First-principles data

Formula  Symmetry  Theory  Remark  Result
Ag2Ta3  I4/mmm  EAM (force field)  doubtful: it relaxed to a cell whose proportions differ from the given one's by over 8%  B_0 139 GPa
Cu2AgSb4  R-3m  PET-OMat-S (machine-learned potential)  -  stiffness matrix element C44 10.78 GPa; ν_VRH 0.431; polycrystalline longitudinal sound velocity 3.205 km/s; isotropic aggregate V_S 1.119 km/s; Debye temperature from elastic constants 133.2 K